Relaxed structures from a DFT study of randomly placed Zn atoms on Ru sites in Ru (P63/mmc); 12.0 per 100 lattice sites

They can include metastable forms, forms that only their symmetry keeps from distorting, and reference structures, such as a clean host or a free molecule. Many lattices were held, and may come from another functional. Learned potentials proposed many of the starting structures, and made any amorphous part.

A periodic cell (169 Ru and 23 Zn atoms), relaxed in PBEsol with the lattice free:
192
Lattice="5.3529 -9.2875 -8.5257 10.713 0.0052 8.5246 -5.3651 -9.2984 8.5298" pbc="T T T"
Zn 6.709 -8.519 -5.358
Ru 5.32 -10.856 -5.318
Ru 3.992 -8.527 -5.332
Ru 2.676 -12.379 -3.195
Ru 5.358 -12.386 -3.21
Ru 4.01 -10.068 -3.197
Ru 9.363 -10.057 -3.218
Ru 6.69 -10.047 -3.224
Ru 5.368 -7.764 -3.214
Ru 2.689 -7.728 -3.2
Zn 8.037 -7.707 -3.233
Ru 4.018 -5.419 -3.17
Ru 2.657 -15.47 -1.071
Ru 1.335 -13.193 -1.096
Ru 6.673 -13.172 -1.113
Ru 4.013 -13.141 -1.071
Ru 5.328 -10.868 -1.109
Ru 8.018 -10.867 -1.094
Zn 10.716 -10.854 -1.054
Ru 2.679 -10.848 -1.096
Ru 1.358 -8.483 -1.075
Ru 3.959 -8.521 -1.11
Zn 6.683 -8.532 -1.067
Ru 9.337 -8.501 -1.071
Ru 2.686 -6.211 -1.067
Ru 5.354 -6.198 -1.078
Zn 1.329 -3.872 -1.067
Ru 4.035 -3.88 -1.075
Zn 12.042 -8.51 -1.041
Ru 8.053 -6.217 -1
Ru -0.002 -17.05 1.048
Ru 2.678 -17.019 1.018
Ru 2.689 -12.388 1.045
Ru 2.665 -7.731 1.043
Ru 5.348 -7.747 1.028
Ru 4.014 -5.418 1.02
Ru 6.69 -5.434 0.998
Ru 5.364 -3.084 1.023
Ru 1.342 -0.792 1.01
Ru 1.34 -14.719 1.071
Ru 4.013 -14.714 1.068
Ru 6.675 -14.696 1.076
Zn -0.013 -12.407 1.062
Ru 5.342 -12.411 1.063
Zn 8.039 -12.37 1.09
Zn 10.71 -12.435 1.075
Ru 1.346 -10.07 1.108
Ru 6.684 -10.064 1.094
Ru 12.041 -10.068 1.098
Ru 14.737 -10.054 1.08
Zn 4.022 -10.047 1.056
Ru 9.384 -10.007 1.053
Ru 8.036 -7.76 1.125
Ru 10.685 -7.758 1.111
Ru 0.004 -7.749 1.051
Ru 13.381 -7.738 1.099
Ru 1.341 -5.435 1.093
Ru 9.375 -5.413 1.077
Ru -0.016 -3.101 1.101
Ru 2.684 -3.089 1.1
Ru 2.668 -15.471 3.132
Ru 3.985 -13.167 3.13
Ru 4.04 -17.818 3.157
Ru -0.012 -15.466 3.196
Ru 5.342 -15.499 3.188
Ru 8.021 -15.492 3.158
Ru -1.331 -13.191 3.233
Ru 6.669 -13.157 3.206
Ru 1.347 -13.149 3.241
Ru -0.017 -10.854 3.227
Ru 2.703 -10.863 3.202
Ru 5.358 -10.852 3.171
Ru 7.993 -10.827 3.242
Zn 10.687 -10.842 3.159
Ru 13.392 -10.847 3.188
Ru -1.336 -8.509 3.198
Ru 1.322 -8.529 3.198
Zn 4.013 -8.496 3.212
Ru 6.695 -8.537 3.206
Ru 9.346 -8.473 3.22
Ru 12.067 -8.486 3.216
Ru 0.014 -6.202 3.202
Ru 2.651 -6.177 3.211
Zn 5.36 -6.205 3.153
Ru 8.058 -6.205 3.216
Ru 10.686 -6.187 3.186
Ru 13.402 -6.196 3.192
Ru -1.339 -3.856 3.212
Ru 1.357 -3.884 3.176
Zn 6.698 -3.871 3.2
Ru 9.387 -3.858 3.184
Ru 3.988 -3.837 3.207
Ru 2.693 -1.578 3.209
Ru 5.355 -1.516 3.169
Ru 9.362 -13.163 3.263
Ru 12.062 -13.185 3.25
Ru 5.341 -17.059 5.339
Ru 1.318 -14.692 5.336
Zn 4.003 -14.703 5.321
Ru 6.708 -14.697 5.334
Zn 9.363 -14.729 5.327
Ru 12.054 -14.717 5.334
Ru -2.682 -12.406 5.303
Ru 0.014 -12.399 5.33
Zn 5.329 -12.387 5.342
Ru 8.012 -12.362 5.313
Ru 10.697 -12.344 5.341
Ru -1.329 -10.067 5.334
Ru 1.33 -10.072 5.338
Zn 4.033 -10.062 5.326
Ru 6.715 -10.066 5.336
Ru 9.395 -10.054 5.325
Ru 11.993 -10.084 5.329
Ru -0.013 -7.751 5.311
Ru 8.023 -7.753 5.337
Ru -2.707 -7.749 5.32
Ru 10.715 -7.737 5.335
Ru -1.353 -5.423 5.328
Ru 1.323 -5.432 5.318
Ru 4.078 -5.404 5.31
Ru 9.374 -5.372 5.334
Ru 12.041 -5.414 5.28
Ru 2.666 -3.103 5.341
Ru 5.336 -3.085 5.317
Ru 10.705 -3.065 5.277
Zn 6.706 -0.774 5.323
Zn 8.003 -17.018 5.365
Ru 2.648 -12.402 5.358
Ru 2.66 -7.728 5.377
Ru 5.377 -7.7 5.379
Ru 6.677 -5.471 5.372
Ru 8.041 -3.111 5.36
Ru 9.334 -13.185 7.447
Ru -2.677 -10.829 7.433
Ru 1.334 -8.525 7.426
Ru 4.018 -8.523 7.433
Ru 2.649 -6.166 7.413
Ru 3.985 -3.855 7.43
Ru 6.702 -3.868 7.412
Ru 9.382 -17.815 7.491
Ru 5.341 -15.459 7.458
Ru 8.033 -15.46 7.525
Ru 10.702 -15.486 7.495
Ru 1.321 -13.168 7.48
Ru 4.01 -13.186 7.529
Ru 6.69 -13.169 7.508
Ru -0.012 -10.839 7.462
Ru 2.688 -10.828 7.487
Ru 5.376 -10.838 7.533
Ru 7.996 -10.835 7.474
Zn 10.698 -10.827 7.508
Ru -4.036 -8.522 7.482
Ru -1.347 -8.534 7.463
Ru 6.714 -8.538 7.461
Ru 9.373 -8.478 7.472
Ru 0.014 -6.204 7.475
Zn 5.336 -6.182 7.523
Ru 8.04 -6.21 7.462
Ru 10.679 -6.202 7.454
Ru 9.342 -3.859 7.469
Ru 8.054 -1.559 7.497
Ru 10.699 -1.531 7.465
Zn 2.684 -7.739 9.539
Ru 6.687 -14.724 9.602
Ru 9.366 -14.727 9.598
Ru 2.655 -12.391 9.566
Ru 5.361 -12.381 9.603
Ru 8.022 -12.383 9.597
Ru -1.364 -10.079 9.595
Ru 1.326 -10.08 9.602
Ru 4.012 -10.068 9.583
Ru 6.698 -10.057 9.617
Ru 9.376 -10.055 9.636
Ru -0.003 -7.724 9.577
Ru 5.365 -7.732 9.634
Ru 8.015 -7.739 9.598
Ru 3.998 -5.411 9.642
Ru 6.721 -5.448 9.627
Ru 9.376 -5.411 9.592
Ru 8.047 -3.107 9.594
Ru 6.674 -13.155 11.724
Ru 2.683 -10.816 11.687
Ru 5.346 -10.825 11.71
Ru 8.033 -10.831 11.714
Ru 1.333 -8.486 11.687
Ru 3.951 -8.523 11.732
Ru 6.693 -8.523 11.729
Ru 5.358 -6.179 11.677
Ru 8.023 -6.183 11.727
Ru 5.366 -7.753 13.848
Ru 4.029 -10.088 13.866
Ru 6.659 -10.056 13.858

A periodic cell (169 Ru and 23 Zn atoms), relaxed in PBEsol with the lattice free:
192
Lattice="-8.0443 9.2869 -4.2604 -2.679 4.6439 12.7779 10.7325 9.2933 0.0014" pbc="T T T"
Ru -6.71 8.517 -3.154
Ru -5.387 10.839 -3.172
Zn -2.682 10.824 -3.241
Ru -4.021 13.168 -3.207
Ru -1.316 13.171 -3.207
Ru -0.023 15.505 -3.218
Ru 2.69 15.477 -3.215
Ru 1.357 17.782 -3.207
Ru -4.015 5.425 -1.119
Ru 1.339 5.425 -1.099
Ru -5.353 7.732 -1.127
Ru -2.702 7.719 -1.12
Ru 0 7.738 -1.089
Ru -6.716 10.072 -1.119
Ru -3.981 10.052 -1.089
Ru -1.342 10.121 -1.102
Ru 1.322 10.071 -1.06
Ru 4.037 10.096 -1.056
Ru 6.681 10.076 -1.102
Ru -2.715 12.34 -1.118
Ru 5.393 12.343 -1.053
Ru -5.347 12.388 -1.101
Ru 0.029 12.375 -1.106
Ru 2.688 12.399 -1.064
Ru 1.358 14.705 -1.078
Ru 4.007 14.725 -1.113
Ru 2.69 17.011 -1.091
Ru 0.016 17.057 -1.069
Ru -1.332 5.411 -1.009
Ru 2.67 7.74 -1.046
Ru 8.025 12.401 -1.043
Zn -1.344 14.716 -1.048
Ru -1.331 3.872 1.03
Ru -0.007 6.163 1.038
Ru 5.376 6.224 1.018
Zn -1.343 8.524 1.021
Zn 8.044 10.834 1.028
Ru -6.683 13.137 1.046
Ru -4.021 13.189 1.041
Zn -1.334 13.17 1.035
Ru 2.651 15.459 1.042
Zn 5.346 15.492 1.048
Ru 0.029 1.55 1.091
Ru 1.324 3.872 1.055
Ru -2.696 6.188 1.059
Ru 2.691 6.198 1.063
Zn -6.693 8.507 1.053
Ru -4.039 8.49 1.078
Ru 1.356 8.53 1.055
Ru 3.991 8.497 1.063
Ru 6.709 8.492 1.06
Ru -8.081 10.83 1.068
Zn -5.381 10.834 1.057
Zn -2.699 10.831 1.095
Ru 0.028 10.835 1.079
Zn 5.359 10.819 1.114
Ru 2.638 10.859 1.07
Ru 4.006 13.145 1.051
Ru 1.364 13.172 1.055
Ru 6.693 13.197 1.07
Ru -2.696 15.515 1.095
Ru 0.033 15.505 1.103
Ru -1.324 17.771 1.064
Ru 1.336 17.79 1.055
Ru 1.381 5.405 3.144
Ru 0.021 3.092 3.227
Ru -4.047 5.425 3.219
Zn -1.34 5.436 3.194
Ru 4.004 5.423 3.192
Ru -5.382 7.738 3.248
Ru 2.68 7.724 3.204
Ru -2.689 7.799 3.166
Ru -0.007 7.782 3.166
Ru 5.361 7.779 3.177
Ru -1.324 10.036 3.248
Ru 1.34 10.038 3.205
Ru 4.031 10.043 3.237
Zn -6.697 10.077 3.201
Ru -4.005 10.06 3.228
Ru 6.758 10.075 3.236
Ru 9.362 10.068 3.189
Ru 8.039 12.347 3.171
Ru -8.075 12.416 3.16
Zn -5.35 12.403 3.197
Ru -2.664 12.399 3.229
Ru -0.004 12.402 3.221
Ru 2.694 12.384 3.211
Ru 5.37 12.407 3.231
Ru -3.995 14.729 3.207
Ru -1.325 14.708 3.222
Ru 1.328 14.682 3.197
Ru 4.055 14.676 3.211
Ru -2.679 17.044 3.206
Ru -0.012 17.024 3.223
Zn 2.685 16.995 3.195
Ru 1.33 19.341 3.208
Ru -1.342 3.884 5.329
Zn 0.04 6.182 5.314
Ru 2.733 6.178 5.336
Zn -4.028 8.519 5.319
Ru 1.374 8.521 5.329
Ru 4.037 8.503 5.33
Ru 0.02 10.841 5.34
Ru 2.691 10.824 5.283
Ru 5.353 10.845 5.317
Ru -2.667 10.877 5.316
Ru 1.339 13.129 5.293
Ru -9.387 13.19 5.292
Ru -1.341 13.158 5.318
Ru 4.029 13.167 5.289
Ru 6.711 13.198 5.334
Ru 5.371 15.443 5.316
Ru -5.347 15.468 5.334
Ru -2.671 15.495 5.328
Ru 0.006 15.491 5.322
Ru -3.994 17.809 5.335
Ru -1.354 17.796 5.345
Ru 1.376 17.811 5.35
Ru 0.012 20.124 5.309
Ru -2.695 6.185 5.354
Zn -1.321 8.486 5.373
Ru -8.038 10.833 5.353
Ru -5.37 10.865 5.356
Zn 8.042 10.86 5.355
Ru -6.698 13.134 5.356
Ru -4.001 13.163 5.367
Ru 2.689 15.473 5.378
Ru 3.991 17.818 5.362
Ru 2.69 7.738 7.421
Ru -6.703 10.082 7.446
Ru 1.337 10.059 7.431
Ru -8.038 12.371 7.448
Ru -0.002 12.384 7.445
Ru 5.392 12.379 7.442
Ru -6.689 14.695 7.431
Ru -4.019 14.72 7.423
Ru -1.33 14.701 7.447
Ru 1.326 14.716 7.417
Ru 4.038 14.716 7.43
Ru 2.698 17.018 7.429
Ru -1.327 19.372 7.439
Ru -1.317 5.413 7.482
Ru 1.36 5.434 7.485
Ru -5.336 7.733 7.465
Ru -2.733 7.742 7.502
Ru 0.032 7.74 7.494
Ru -4.006 10.036 7.457
Ru -1.342 10.062 7.479
Ru 4.046 10.053 7.469
Ru 6.723 10.069 7.49
Ru -5.346 12.389 7.45
Ru -2.652 12.398 7.457
Zn 2.696 12.395 7.456
Ru 8.061 12.38 7.494
Ru 6.703 14.71 7.457
Ru -5.344 17.037 7.451
Ru -2.67 17.028 7.466
Ru 0.019 17.018 7.463
Ru 1.35 19.362 7.458
Ru 0.008 21.655 7.459
Zn 2.669 15.467 9.549
Ru -2.69 6.171 9.558
Ru 0.008 6.184 9.553
Zn -4.016 8.527 9.629
Ru -1.322 8.525 9.566
Zn 1.355 8.526 9.587
Ru -8.04 10.838 9.571
Ru -5.372 10.834 9.564
Ru -2.675 10.866 9.576
Ru -0.004 10.873 9.579
Ru 2.693 10.854 9.606
Ru 5.357 10.859 9.575
Ru -6.694 13.13 9.558
Ru -4.009 13.14 9.612
Ru -1.329 13.139 9.582
Ru 1.323 13.137 9.636
Ru 4.037 13.131 9.636
Ru 6.718 13.168 9.582
Ru -2.648 15.481 9.58
Ru -0.033 15.491 9.591
Ru 5.377 15.474 9.6
Ru -1.33 17.805 9.579
Ru 1.357 17.809 9.569
Ru 4.031 17.813 9.576
Zn -1.336 5.417 11.711
Ru -2.68 7.752 11.725
Ru 0.014 7.76 11.731
Ru 1.325 10.052 11.749
Ru 4.033 10.065 11.722
Ru 2.678 12.396 11.702
Ru 5.384 12.385 11.715
Ru 6.712 14.707 11.697

A periodic cell (169 Ru and 23 Zn atoms), relaxed in PBEsol with the lattice free:
192
Lattice="1.3404 -2.3205 12.7959 -12.0595 -6.9686 -0.0017 6.6975 -11.6115 -4.2664" pbc="T T T"
Ru -5.371 -17.015 -3.256
Ru -4.016 -14.684 -3.253
Ru 3.991 -10.035 -3.283
Ru -2.68 -17.016 -3.196
Ru -1.339 -14.725 -3.2
Ru 1.341 -14.733 -3.201
Zn 0 -12.38 -3.16
Ru 2.678 -12.376 -3.214
Ru 5.341 -12.388 -3.189
Ru -3.992 -17.818 -1.078
Zn -5.336 -15.489 -1.068
Ru -2.661 -15.486 -1.07
Ru -0.009 -15.469 -1.08
Ru -6.707 -13.191 -1.092
Ru 4.023 -13.189 -1.116
Ru -4.014 -13.127 -1.087
Ru -2.663 -10.886 -1.065
Ru -5.364 -10.828 -1.126
Zn 2.691 -10.84 -1.058
Zn 5.365 -10.82 -1.068
Ru -4.023 -8.501 -1.116
Ru 3.992 -8.506 -1.073
Ru -2.678 -6.195 -1.063
Ru 1.346 -3.88 -1.066
Ru -1.353 -13.162 -1.048
Ru 1.331 -13.193 -1.028
Ru -8.021 -10.859 -1.036
Ru -0.009 -10.821 -1.028
Ru -6.698 -8.519 -1.048
Ru -1.367 -8.502 -0.987
Ru 1.32 -8.497 -1.045
Ru -0.002 -6.175 -1.016
Ru 2.688 -6.215 -1.035
Ru 1.38 -14.724 1.037
Ru -0.005 -12.378 1.013
Zn 5.36 -12.39 1.048
Zn -4.026 -10.059 1.045
Ru 0.004 -7.73 1.03
Ru -4.035 -5.41 1.02
Ru -1.357 -5.432 1.038
Ru -5.35 -17.027 1.107
Ru -2.699 -17.021 1.07
Ru -6.704 -14.741 1.085
Ru -4.017 -14.735 1.117
Ru -1.349 -14.681 1.07
Ru -8.059 -12.396 1.055
Zn -5.374 -12.385 1.064
Ru -2.654 -12.407 1.089
Ru 2.686 -12.391 1.078
Ru -9.362 -10.063 1.06
Ru -6.718 -10.051 1.082
Ru -1.327 -10.054 1.079
Ru 1.306 -10.078 1.068
Ru 4.013 -10.012 1.122
Ru -8.034 -7.758 1.052
Ru 2.678 -7.765 1.051
Ru -10.723 -7.729 1.063
Ru -5.382 -7.717 1.077
Ru -2.67 -7.717 1.077
Ru -6.694 -5.434 1.056
Ru 1.354 -5.415 1.072
Ru -2.695 -3.095 1.096
Ru 0.002 -3.091 1.057
Ru -4.025 -17.835 3.145
Ru -0.002 -15.498 3.137
Ru 0.02 -1.558 3.126
Ru -1.336 -17.785 3.157
Ru -5.373 -15.474 3.195
Ru -2.673 -15.492 3.169
Ru 2.682 -15.491 3.195
Ru -6.697 -13.169 3.231
Ru -1.352 -13.162 3.211
Ru -4.007 -13.147 3.22
Zn 1.317 -13.146 3.191
Ru 3.995 -13.147 3.232
Ru -8.045 -10.86 3.185
Ru -2.682 -10.838 3.213
Ru -0.02 -10.817 3.194
Ru 2.69 -10.837 3.197
Ru 5.353 -10.846 3.224
Ru -9.393 -8.504 3.212
Ru -6.694 -8.52 3.203
Ru -4.029 -8.515 3.188
Ru -1.323 -8.527 3.206
Zn 1.36 -8.516 3.196
Ru 4.026 -8.51 3.196
Ru -8.045 -6.195 3.193
Ru -5.382 -6.192 3.222
Zn -2.692 -6.173 3.211
Ru 0.009 -6.183 3.207
Ru 2.668 -6.174 3.185
Ru -4.018 -3.862 3.184
Ru -1.327 -3.855 3.18
Ru 1.34 -3.857 3.15
Ru 6.696 -13.127 3.255
Ru -5.345 -10.812 3.256
Ru -4.042 -19.393 5.337
Zn -2.695 -17.052 5.316
Ru -5.373 -17.025 5.318
Ru 0.02 -17.032 5.326
Ru -6.708 -14.704 5.3
Ru -4.025 -14.687 5.343
Ru -1.35 -14.721 5.304
Zn 1.32 -14.688 5.292
Ru 4.032 -14.739 5.326
Ru -8.051 -12.392 5.282
Ru -5.35 -12.386 5.285
Ru -2.675 -12.403 5.325
Ru -0.031 -12.351 5.315
Ru 2.696 -12.382 5.348
Ru 5.35 -12.384 5.34
Ru -9.357 -10.063 5.333
Ru -6.717 -10.067 5.346
Ru -4.012 -10.077 5.327
Ru -1.326 -10.096 5.342
Ru 1.324 -10.079 5.336
Ru 4.029 -10.083 5.291
Ru -8.034 -7.751 5.323
Ru 0.025 -7.752 5.328
Ru -10.698 -7.735 5.312
Ru -5.368 -7.738 5.328
Zn -2.678 -7.742 5.33
Ru -6.7 -5.415 5.317
Ru -1.328 -5.431 5.34
Ru 1.355 -5.432 5.333
Ru -2.71 -3.128 5.288
Zn 0.012 -3.09 5.337
Ru 2.666 -7.727 5.386
Ru -4.038 -5.385 5.362
Ru -5.35 -15.496 7.409
Ru 1.362 -13.169 7.444
Ru -0.008 -10.852 7.429
Ru -2.68 -10.81 7.449
Ru 5.38 -10.827 7.45
Ru 1.311 -8.509 7.427
Ru 4.027 -8.51 7.445
Ru -2.713 -6.198 7.449
Ru 0.034 -6.225 7.415
Zn -1.321 -3.874 7.443
Ru -4.042 -17.773 7.497
Ru -1.325 -17.792 7.485
Ru -2.682 -15.488 7.468
Ru 0.08 -15.486 7.466
Ru 2.648 -15.478 7.467
Ru -4.028 -13.157 7.473
Zn -1.341 -13.179 7.475
Zn -6.695 -13.147 7.467
Ru 4.021 -13.144 7.452
Ru 6.699 -13.146 7.478
Ru -8.057 -10.815 7.458
Ru -5.353 -10.807 7.474
Zn 2.693 -10.819 7.472
Ru -9.385 -8.529 7.455
Ru -6.699 -8.517 7.457
Ru -4.009 -8.532 7.491
Ru -1.329 -8.51 7.525
Ru -5.365 -6.187 7.468
Ru 2.671 -6.197 7.477
Ru 1.365 -3.876 7.499
Ru -5.377 -17.065 9.591
Zn -6.686 -14.698 9.58
Ru -3.989 -14.705 9.593
Ru -1.372 -14.731 9.614
Ru -8.065 -12.38 9.634
Ru -5.348 -12.372 9.626
Ru -2.685 -12.389 9.624
Zn -0.017 -12.363 9.607
Ru 2.675 -12.379 9.595
Ru -9.367 -10.072 9.605
Ru -6.713 -10.058 9.601
Ru -4.021 -10.061 9.606
Ru 4.01 -10.058 9.616
Ru -1.369 -10.042 9.6
Zn 1.302 -10.042 9.61
Ru -2.682 -7.758 9.588
Ru -8.03 -7.742 9.6
Ru -5.361 -7.743 9.61
Ru 0.016 -7.75 9.608
Ru 2.686 -7.727 9.59
Zn -1.322 -5.473 9.584
Ru -4.04 -5.43 9.59
Ru 1.355 -5.424 9.601
Ru -0.031 -3.087 9.596
Ru -8.056 -10.829 11.745
Ru -9.375 -8.512 11.716
Ru -6.705 -8.521 11.723
Ru -4.011 -8.513 11.731
Ru -5.367 -6.176 11.716
Zn -1.34 -3.875 11.732
Ru 1.357 -3.873 11.723
Ru -2.687 -6.208 11.754
Ru 0.01 -6.194 11.774
